Simulation summary

Compound; Space group; System; Functional; Result
intermetallic Ca5Sm2Rh; Cmcm, #63; (001)-oriented surface; PBEsol; work function 2.95 eV
intermetallic Zr4Mo; C2/m, #12; -; r²SCAN, for the best-conducting or the mean polarisation; energy of the lowest plasmon for the best-conducting or the mean polarisation 11.19 eV